Computed values

At the DFT-LDA level, rhombohedral S (at 1.5 GPa) shows a minimum optical phonon frequency ω_min at the Γ point (imaginary modes negative) of 136.8 cm^-1.